First-principles data

Compound & Method & Electron DOS effective mass [m0] & Effective density of states at the conduction band edge at 300 K [per cm³] & Energy offset of the second conduction band from the first [eV] & Effective mass of holes [m0] & m$_{h}$* (DOS) [m0] & Effective density of states at the valence band edge at 300 K [per cm³] \\
\hline
CdCl2-type NiO$_{2}$ & r2SCAN+U+rVV10 & 3.7 & 1.8e+20 & 0.96 & 2.1 & 7.7 & 5.4e+20 \\